DFT results

1. MgPtY (P-62m): r2SCAN V/N 21.2 Å³ per atom
2. ordered Si₀.₅Sn₀.₅ (P6₃mc): PBE V/N 28.1 Å³ per atom